According to PBEsol, Rb2SeBr4 in I4/mmm, no. 139 ((110)-plane biaxial strain: +2%) has a lowest ω_opt(Γ) (< 0 if imaginary) of 26.62 1/cm, a mean high-frequency relative permittivity of 3.382 and a static refractive index n(0) averaged over directions of 1.839.
According to HSE06, GaBP2 in R3m (+3% biaxial strain in the (0001) plane) has a computed band gap E_g of 1.51 eV.
According to r2SCAN+rVV10, Mo3S4Se2 in Cm, no. 8 (same cell size and shape as Hf3S4Se2) has a mean nearest-neighbour distance of 2.420 Å and an average of the 6 shortest interatomic distances from the Mo site of 2.550 Å.
At the PBEsol+DMFT level, FeRh2In in P4/mmm, no. 123 (under uniaxial strain of -4.5% in the [100] direction) shows a largest persistent d-electron local moment in the paramagnet of 2.972 μ_B and a largest instantaneous d-shell magnetic moment of 3.106 μ_B.
At the r²SCAN level, SnPbYI7 in Cm shows a ρ_calc of 5.089 g cm⁻³, a mean nearest-neighbour distance of 3.108 Å, an a-axis length of 14.89 Å, a b lattice parameter of 4.378 Å, a unit-cell parameter c of 13.86 Å and a ∠(a, c) of the conventional cell of 109.7 degrees.
According to r2SCAN0, aluminum orthovanadate in C2/m, no. 12 has a computed band gap E_g of 5.41 eV.
At the optB88-vdW level, In2Al4As3PSb2 in C2 shows an effective mass of electrons of 0.07 m_e.
According to HSE06, WRh in Pmma (+1.2% biaxial strain in the (010) plane) has a cell volume per atom of 14.7 Å³ per atom.
At the PBEsol level, monoclinic tungstic oxide in P21/c, no. 14 (+3% uniaxial deformation along [010], cell otherwise fixed) (remark: without LO-TO splitting) shows a highest Γ-point phonon frequency of 1051 1/cm.
At the HSE06+BSE level, K2RbBiF6 in R3, no. 146 shows a binding energy of the first direct exciton of 2.076 eV, a lowest dipole-allowed exciton energy of 4.184 eV and a refractive index n at 589 nm with electron-hole interaction of 1.614.
At the PBEsol level, CaAu2Sn2 in I4/mmm shows a computed band gap E_g of 0.00 eV.
According to HSE06, NbWAl in Cmcm, no. 63 has a formation enthalpy of -0.15 eV per atom.